Computed values

crystal	space group	system	theory	remark	highest Γ-point phonon frequency [1/cm]	experiment
Cu2O	Pn-3m	+3% uniaxial strain along [111]	PBEsol	without LO-TO splitting	661	unstrained Cu2O (Pn-3m): highest zone-centre phonon = 79 meV (Γ4- (Γ15-) mode)